Computed values

Task: estimate the r2SCAN result for CNNb2 [P-3m1] (+1.5% biaxial strain in the (10-10) plane, other dimensions held).
Answer: average nearest-neighbor distance 2.213 Å, distance from carbon to the closest atom in its first coordination shell 2.181 Å and maximum first-shell bond length around carbon 2.270 Å

Q: What does r2SCAN give for Fe3Pt [Pm-3n] (spins 120° order)?
A: The calculated energy band gap is 0.0 eV.

Q: What does PBEsol give for CdSe3Te2Zn4 [Cm]?
A: The electron effective mass m* is 0.08 m₀.

Task: estimate the r2SCAN result for Ti2W7 [P-3m1].
Answer: volume per atom 16 Å^3/atom